Simulation summary

At the r²SCAN+rVV10 level, Rh1 Te1 Y3 (space group P2₁/m) shows an EFG Vzz (Rh) of -10.8 ×10²¹ V/m², an asymmetry parameter of the electric field gradient at Rh of 0.74, an EFG Vzz (Te) of -8.98 ×10²¹ V/m² and an asymmetry parameter of the electric field gradient at Te of 0.54.

According to r²SCAN+U, Bi2NiTiO6 (space group R3) has a conduction-band density-of-states effective mass of 1.2 m_e, a CB effective density of states at 300 K of 3.2e+19 per cm³, an energy offset of the next same-spin conduction band of 0.24 eV, an effective mass of holes of 3.3 m_e, a m*_DOS,h of 11 m_e and a VB effective density of states at 300 K of 9.8e+20 per cm³.